DFT results

At the HSE06 hybrid DFT level, AgIn3 (P-6m2) shows a computed band gap of 0.00 eV.
According to HISS, the (101) face of Mg5Au4Ge (magnesium gold germanide) (P4/mmm, tetragonal) (9.5 Å film) has a work function of 3.77 eV.
According to r2SCAN meta-GGA, AuSnSb2 (gold tin antimonide) (I-42d, tetragonal) has a lattice constant a of 6.411 Å and a lattice constant c of 12.63 Å.
At the r2SCAN+SOC level, Ta substituting for Nb (8-fold site) in Nb6Si5 (C2/c) (1 in 24) shows a density of states within about 0.4 eV of the Fermi level of 0.492 states/eV per atom.
At the r2SCAN meta-GGA level, Hf2TiN (hafnium titanium nitride) (Immm, orthorhombic) shows a density of states within about 0.2 eV of the Fermi level of 0.499 states/eV per atom and a mean Fermi velocity of 3.736 10⁵ m/s.
According to HSE06 hybrid DFT, Ba substituting for Cs (site 2 of 2) in Cs3H2F (Immm) (1 in 27) has a computed gap between filled and empty levels of 0.000 eV.
At the r2SCAN meta-GGA level, a (110)-oriented film of Ti-Mn-Ir-Zn compound TiMnIrZn (about 8 Å thick) (remark: doubtful) shows a computed band gap of 0.00 eV.
At the r2SCAN+D3(BJ)-ATM level, Y3ScC2Se2(11-20) surface (P3m1, trigonal) (3.7 Å film) (remark: doubtful: it includes the strain energy of another functional's geometry) shows a surface energy of 1.16 J/m2.
According to r2SCAN meta-GGA, the La-Zn compound La3Zn2 (I4/mmm, tetragonal) has a density of states within about 0.2 eV of the Fermi level of 0.979 states/eV per atom.
At the DFT-LDA level, the (0001) face of Rh-Zn-Ga compound RhZn2Ga (P63/mmc, hexagonal) (7.9 Å film) (remark: doubtful: it includes the strain energy of another functional's geometry) shows a surface energy of 1.25 J/m2.
At the r2SCAN+rVV10 level, the (10-10) face of Mg-Cu compound MgCu5 (R32, rhombohedral) (3.9 Å film) shows a work function of 3.97 eV.
According to BEEF-vdW, W2Co2NiRh (C2) (remark: doubtful: it includes the strain energy of another functional's geometry) has a formation energy of 0.02 eV/atom.